HfTaN (Pm); PET-OMat-S (machine-learned potential); average volume per atom: 14.3 Å³ per atom
monoclinic Hf₂S₈TiZr (P2/m, no. 10), +3% [010] uniaxial strain; PET-OMat-S+D3(BJ) (machine-learned potential); average volume per atom: 21.2 Å³ per atom
half-Heusler HfPdSn; PET-OMat-S (machine-learned potential) (remark: without LO-TO splitting); highest-frequency Γ mode without LO–TO splitting: 181 cm-1
Ru3Ir (Pmm2); PET-MAD-S 1.6 (machine-learned potential); average volume per atom: 13.7 Å³ per atom
orthorhombic Al₅As₆Ga (Pmm2, no. 25); SCAN (remark: doubtful: it includes the strain energy of another functional's geometry); formation energy per atom: -0.57 eV per atom
orthorhombic Ba₃Si₈Sr (Cmmm, no. 65); DFT-PBE (remark: doubtful: it includes the strain energy of another functional's geometry); formation energy per atom: -0.25 eV per atom
Na3AsTe4 (P-421c); DFT-PBE; average volume per atom: 31.2 Å³ per atom
orthorhombic GeMo₂Si₃ (Amm2, no. 38), +1.6% [100] uniaxial strain; DFT (r2SCAN); DOS within ~0.2 eV of EF: 0.073 states/eV per atom; E_strain: 4.484 meV/atom; applied uniaxial stress (σ > 0 for tension): 6.474 GPa